- Au1 Ru1 Zr4 [P4/mmm, No. 123]: AM05 (remark: doubtful: it includes the strain energy of another functional's geometry) enthalpy of formation -0.4 eV atom⁻¹